Within HSE06 on r2SCAN geometries, an In atom (neighbours O at 2.01, 2.06, 2.06 and 2.15 Å; nearest metal Zn at 3.00 Å; 5.1 Å from the defect) at an O vacancy (charge +1; the missing O was bonded to 2 Ga and 2 Zn; nearest metals Ga at 1.7 Å, Ga at 1.9 Å, Zn at 2.5 Å, Zn at 3.3 Å and Zn at 3.7 Å) in low-density amorphous structure of InGaZnO4 at 5.24 grams per cubic centimetre (remark: not checked against measurements; a learned potential made the glass; this method's Ga and In couplings were 30 to 70% too small in two measured radicals; the isotropic part lacks core polarization; this form is never the stable one in HSE06) is found to have an isotropic hyperfine interaction with the indium-115 nucleus of 148 MHz, a principal hyperfine parameter A_ii of ¹¹⁵In (smallest in magnitude) of 142 MHz, an A_mid(¹¹⁵In) (hyperfine principal value of intermediate magnitude) of 142 MHz and a principal value of A(¹¹⁵In) with the largest magnitude of 160 MHz.